SiH3(NMe2) adsorbed on a free monolayer of MoS2, with one top S in 16 missing, molecularly adsorbed at 0.72 per nm² / r²SCAN+rVV10 / nearest nonbonded approach of adsorbate Si to surface S 3.74 Å / largest Si-H bond length change upon adsorption 0.012 Å